Computed values

Within HSE06 on r2SCAN+rVV10 geometries, polar orthorhombic (Pca21) Hf0.5Zr0.5O2 with Sc on 6.25% of the cation sites and compensating vacancies on 1.56% of the O sites ((111) film at -1% biaxial strain, one quasi-random Hf15Zr15Sc2O63 cell, lowest unconstrained path found for polarization reversal in 32 formula units) is found to have a calculated E_gap (at the transition state) of 5.37 eV.

rutile TiO2 ((111) film clamped to the lattice of MoO2, space group C2/c) was studied in HSE06 on r2SCAN+rVV10 geometries (remark: not checked against measurements), where its calculated E_gap equals 3.62 eV.

Within r2SCAN, h-BN-like Al0.75Sc0.25N with 8.33% B substitution on the cation sublattice, layers constrained to be planar (in-plane lattice fixed to that of wurtzite (0001) at -1% biaxial strain, one Al32Sc12B4N48 special quasirandom structure) (remark: the same calculation in HSE06 missed its lab check) is found to have a calculated E_gap (counting any defect levels) of 2.33 eV.

tetragonal (P42/nmc) HfO2 with Gd on 3.12% of the cation sites and Ta on 3.12% of the cation sites (stress-free, one quasi-random Hf30GdTaO64 cell) was studied in HSE06 (remark: not checked against measurements; the tetragonal cell is distorted, and is tetragonal only on average; 4f levels left out), where its calculated E_gap (counting any defect levels) equals 5.67 eV.

boron-doped wurtzite Al0.67Sc0.33N (12.5% of cation sites) (cell and ions relaxed to zero stress, single Al26Sc16B6N48 SQS cell) was studied in HSE06 on r2SCAN+rVV10 geometries (remark: this method missed its lab check), where its calculated E_gap (counting any defect levels) equals 3.43 eV.

Within HSE06 on r2SCAN+rVV10 geometries, wurtzite ZnO with Li on 25% of the cation sites and Sc on 25% of the cation sites (stress-free, one quasi-random Zn24Li12Sc12O48 cell) (remark: this method missed its lab check) is found to have a calculated E_gap (counting any defect levels) of 3.09 eV.

Within r2SCAN+rVV10, antipolar orthorhombic (Pbca) Hf0.5Zr0.5O2 doped with 6.25 cat.% Y, charge-compensated by oxygen vacancies on 1.56% of the O sites (in-plane lattice fixed to the polar phase's (111) plane at -2% biaxial strain, most stable orientation of this phase, one Hf15Zr15Y2O63 special quasirandom structure) (remark: not checked against measurements) is found to have a calculated E_gap (counting any defect levels) of 3.82 eV.

Within PBEsol, zinc blende AlN with Zn on 4.17% of the cation sites and Ti on 4.17% of the cation sites (stress-free, one quasi-random Al44Zn2Ti2N48 cell) (remark: the same calculation in HSE06 missed its lab check) is found to have a calculated E_gap (counting any defect levels) of 1.87 eV.